Formula & Space group & Case & Functional & Result \\
\hline
diamond (C) & - & C interstitial adjacent to B at a substitutional site, q = 0, point group C1, approximately Cs & DFT-r2SCAN & d$_{min}$(C–C) at the defect 1.254 Å; average B–C bond length over 3 bonds to the defect B 1.554 Å; total magnetic moment (spin contribution) 1 Bohr magnetons \\
2H-MoS2 & P63/mmc & C on S's site next to C on S's site, 2H polytype, at the measured lattice, charge 0, D3h symmetry & DFT-PBEsol & C–C bond length at the defect 1.693 Å \\
o-HfO$_2$ & Pca2$_1$, #29 & substitutional C impurity at the O site adjacent to a substitutional C impurity at the O site, net charge +4, oxygen site of coordination number 4, defect symmetry C1 & PBEsol at r2SCAN's lattice & C–C bond length at the defect 1.354 Å \\